Computed values

When BaSe2S (space group P-42_1m) (-1% uniaxial strain along [100]) is calculated with PET-OMat-S (machine-learned potential), the lowest zone-center optical phonon frequency (negative if imaginary) is 53.03 1/cm.
When Pb3SnS2Se2 (space group Cmmm) (at 6 GPa) is calculated with r2SCAN meta-GGA, the lowest zone-center optical phonon frequency (negative if imaginary) is -49.03 1/cm.